Computed values

Within r2SCAN, ordered Mn-for-Ga substitution (1 per 8 Ga sites) in gallium monoarsenide (F$\bar{4}$3m) (neutral Ga$_{7}$MnAs$_{8}$ supercell, space group F$\bar{4}$3m, (111)[11$\bar{2}$] shear, all other stress components relaxed) (remark: not checked against measurements; earlier instabilities weren't tested) is found to have an ideal shear strength (first peak of the true stress) of 5.44 GPa, an engineering shear strain at the peak stress of 33.3 % and a change in the ideal shear strength from the pure host's of -14.3 %.
ruthenium monosilicide (Pm$\bar{3}$m) (shear plane (110), shear direction [001], constant isotropic confining pressure 4 GPa, all other stresses relaxed, stress and strain zeroed after pressurization) was studied in RPBE (remark: not checked against measurements; in r2SCAN an instability sets in before the peak), where its ideal shear strength (first peak of the true stress) equals 15.9 GPa and its engineering shear strain at the peak stress equals 31.5 %.
Within RPBE, CdS (F-43m) (in shear on (111) along [1-10], other stresses relaxed) (remark: the same calculation in r2SCAN missed its lab check) is found to have an ideal shear strength (first peak of the true stress) of 2.87 GPa.
Ordered Se-for-Ge substitution (1 per 16 Ge sites) in germanium (Fd$\bar{3}$m) (neutral Ge$_{15}$Se supercell, space group F$\bar{4}$3m, (111)[11$\bar{2}$] shear, all other stress components relaxed) was studied in HSE06 on r2SCAN geometries (remark: not checked against measurements; earlier instabilities weren't tested), where its ideal shear strength (estimated at r2SCAN's peak strain) equals 4.82 GPa.
Within r2SCAN, hafnium metal (P6$_{3}$/mmc) (sheared along [2$\bar{1}$$\bar{1}$0] on (0001), cell otherwise free to relax) (remark: this method missed its lab check) is found to have an ideal shear strength (first peak of the true stress) of 6.85 GPa and a ratio of the ideal strength to the shear modulus of 0.110.
hafnium disilicide (Cmcm) (C49 structure with c < a < b, shearing of (010) planes toward [001], other stresses fully relaxed) was studied in RPBE (remark: the same calculation in r2SCAN missed its lab check), where its ideal shear strength (first peak of the true stress) equals 13.4 GPa.